Simulation summary

[rev-vdW-DF2] reaction TiCpCl3* → TiCl3* + (Cp)* on Al-terminated γ-TiAl(110) precovered with 7.3 CH3 per nm², 1.37 nm² of surface per periodic cell (remark: the saddle has no imaginary mode on a rigid slab; the surface itself rearranges; the program warned about an electronic state; counts from the reactant's rearranged layer; a lower path may have been missed; DFT didn't follow the whole path): Ti-C separation at the saddle point for the dissociating bond = 3.59 Å, net QTAIM charge on the adsorbate in the transition state = -0.94 e, E_ZPE(TS) − E_ZPE(IS) = -0.13 eV
[rev-vdW-DF2] fragmentation of surface-bound Ti(CH3)2 into surface-bound Ti(CH3) and CH3 on the Si-terminated (021) plane of C49-type TiSi2 (a shortest, b longest): Ti-C separation at the saddle point for the dissociating bond = 2.98 Å, net QTAIM charge on the adsorbate in the transition state = -0.21 e, E_ZPE(TS) − E_ZPE(IS) = -0.01 eV
[rev-vdW-DF2] reaction TiCpCl2* → TiCl2* + (Cp)* on Si/Ti-terminated Ti5Si3(0001) (remark: the program warned about an electronic state): Ti-C separation at the saddle point for the dissociating bond = 2.71 Å, imaginary frequency of the transition state (magnitude, rigid slab) = 27 cm^-1, net QTAIM charge on the adsorbate in the transition state = -1.26 e, E_ZPE(TS) − E_ZPE(IS) = -0.05 eV